| crystal | symmetry | system | method | remark | result |
|---|---|---|---|---|---|
| dimolybdenum nitride | I41/amd | Sb diffusing interstitially | DFT-r2SCAN | not checked against measurements; the host's order may not be its lowest; the perfect host can distort, which makes this less sure; the ideal crystal is unstable in this method | migration barrier (in all three dimensions) 1.54 eV; solution energy at the highest saddle (against bulk Sb) 8.92 eV |
| clean W(110) | - | band of the symmetric W-O stretch of O bonded to three W (one mode per cell) at the reacting site after the step MoO2Cl2 → MoOCl2* + O*, 1.1 nm² surface cell | r²SCAN+rVV10 | not checked against measurements; the product may have lower forms | infrared intensity (per cell, field normal to the surface) 1.6 km/mol |